DFT results

r2SCAN+rVV10 with HSE06 band edges predicts that LaMg2(100)/tetragonal BaTiO3(100) (remark: this method failed a lab check: a barrier's change between two metals on one substrate) has an n-type Schottky barrier of 0.00 eV and a p-type Schottky barrier of 3.28 eV.
r²SCAN gives the interface between In3La and a-Al2O3 (remark: a learned potential made the glass; this method failed a lab check: effective work function on HfO₂) an effective work function (EWF) of 3.719 eV.
r²SCAN predicts that the Pt2Si–Si(111) interface, with Te segregated at the interface has an interfacial energy of 0.60 J/m^2.
r2SCAN+rVV10 gives RbTbS2(0001) grown on InPO4(010) an ideal work of separation of 0.53 J/m^2, a shortest interatomic distance across the interface of 2.83 Å and a dipole-induced potential shift at the interface of -4.00 eV.
r2SCAN with HSE06 band edges gives the ScP–AlN(0001) interface (remark: this method failed its lab check) an n-type Schottky barrier of 1.98 eV and a p-type Schottky barrier of 3.63 eV.
r2SCAN with hybrid band edges predicts that the a-Ca0.7Y0.3O0.84N0.21/GaN heterojunction (remark: a learned potential made the glass; this method failed a lab check: barrier for electrons) has a ΔE_c (insulator relative to the semiconductor) of 0.427 eV.
r2SCAN+rVV10 predicts that TiSi2(111) (Fddd) grown on InSb(110) has a shortest interatomic distance across the interface of 2.56 Å and a dipole-induced potential shift at the interface of 0.34 eV.
r2SCAN+rVV10 with HSE06 band edges gives Fe(100)/tetragonal PbTiO3(100) (remark: this method failed a lab check: a barrier's change between two metals on one substrate) an n-type Schottky barrier of 1.01 eV and a p-type Schottky barrier of 1.84 eV.
r2SCAN+rVV10 with HSE06 band edges gives a CaGeN2(110)/GeF2(100) stack a valence band step from the substrate to the film of 1.75 eV and a conduction band step from the substrate to the film of 0.62 eV.
r2SCAN+rVV10 with dielectric-dependent hybrid r2SCAN band edges predicts that an InGaP2(100) [zincblende (110)]/InGaAs2(100) [zincblende (110)] stack (remark: not checked against measurements) has a valence band step from the substrate to the film of -0.54 eV and a conduction band step from the substrate to the film of 0.77 eV.
r²SCAN predicts that Pt3Pb on SiGe(110) has an interfacial energy of -2.64 J/m^2.
r2SCAN with HSE06 band edges gives the interface between crystalline Ti3TaN4 and a-HfSiO4, with 2 interfacial O atoms per nm² (remark: a learned potential made the glass; doubtful) a p-type Schottky barrier of 3.922 eV.